Computed values

[r2SCAN] Zn₂Pt₂PdO₈ [C2]: Pd–neighbour distance averaged over the 6 closest atoms = 2.010 Å, Pt–neighbour distance averaged over the 6 closest atoms = 2.025 Å
[HSE03] TiTaSi [P4/mbm]: DOS within ~0.4 eV of E_F = 0.497 states/eV per atom
[evGW0@PBEsol] GaNa₃H₆ [Fm3̄m]: theoretical bandgap energy = 2.90 eV
[PBEsol] Ru₂Ti₃Hf [Amm2]: E_form = -0.48 eV atom⁻¹
[r2SCAN] CoIrLaP₂ [I4̄m2]: DOS within ~0.4 eV of E_F = 0.594 states/eV per atom
[r2SCAN] Sr5Si2As [Fmmm]: DOS within ~0.4 eV of E_F = 0.308 states/eV per atom
[PBEsol] Pd₂V₅Ti [P4̄m2], Mo_Ti center, substitution level 1/4: DOS within ~0.4 eV of E_F = 1.256 states/eV per atom
[PBEsol] Rh₃Cr [Pm3̄m], Ga_Rh center, substitution level 1/24: substitution energy E_sub = -0.64 eV
[PBEsol] TiVCrMn [P4mm], (110) surface, 6.1 Å film (remark: doubtful): surface formation energy = 3.00 J/m²
[HSE06] (110)-oriented CuMg₃Sr surface [P2₁/m], thickness t = 8.1 Å: electron work function = 3.03 eV
[PBEsol] Hg₆CdTe₇ [Cm], neutral V_Te center (site 7 of 7), 42-atom supercell: theoretical electronic gap between occupied and empty levels = 0.000 eV
[r²SCAN+rVV10] ZnAu₂Pt [P4mm]: DOS within ~0.4 eV of E_F = 0.288 states/eV per atom
[PBEsol+DMFT] Ti4CuNiAl6 [P-3m1]: maximum dynamically screened moment of a d shell in the paramagnetic state = 0.404 μ_B, maximum short-time (τ = 0) d-shell moment = 1.688 μ_B, quasi-particle mass in units of the bare band mass = 1.326
[SevenNet-0 (machine-learned potential)] (001)-oriented MoTi₂Ge₆ surface [C222], thickness t = 6.7 Å: surface formation energy = 0.89 J/m²
[PBEsol+D3(BJ)] (001)-oriented rocksalt GaP surface [Fm3̄m], thickness t = 12.7 Å (remark: doubtful: it includes the strain energy of another functional's geometry): surface formation energy = 0.93 J/m² [measured: GaP (F-43m): surface energy 1.5 J/m² (single crystal, (110) face, indentation bend fracture)]
[r²SCAN0] SnCr₂MnO₆ [R3], Fe_Cr center (site 2 of 2), substitution level 1/8 (remark: doubtful): theoretical largest E_g near the Fermi energy = 3.819 eV
[SevenNet-0 (machine-learned potential)] Ni₅CuSc₂Ge [Cm]: polycrystalline transverse sound velocity = 2.252 km s⁻¹, Debye temperature derived from elastic moduli = 316.4 K
[PET-OMat-S (machine-learned potential)] Hf₂ScLu₅N₈ [Immm]: E_form = -1.94 eV atom⁻¹
[HISS+SOC] Bi5SbSe3Te6, sheet: theoretical largest E_g near the Fermi energy = 0.551 eV, theoretical electronic gap between occupied and empty levels = 0.551 eV
[PET-MAD-S 1.6 (machine-learned potential)] Cd₆Mg₂S₃Se₅ [Cm], neutral V_Cd center (site 3 of 6), 32-atom supercell, elemental reference states: ΔE_f = 3.85 eV
[r2SCAN] (010)-oriented Co₂Sc₂Si surface [C2/c], thickness t = 10.0 Å: electron work function = 3.71 eV
[r²SCAN+rVV10] LaTeO [Cmce] (remark: doubtful: it includes the strain energy of another functional's geometry): E_form = -2.67 eV atom⁻¹
[r2SCAN] Zn₄Rh₂Mg₃ [C2/m]: a-axis length = 8.985 Å, b-axis length = 3.874 Å, lattice constant c = 8.299 Å, density = 6.707 g cm⁻³, average nearest-neighbor distance = 2.653 Å, conventional unit-cell parameter β = 112.2 deg
[MS0] AlNb₆Si₂C₃ [Cmcm]: E_form = -0.49 eV atom⁻¹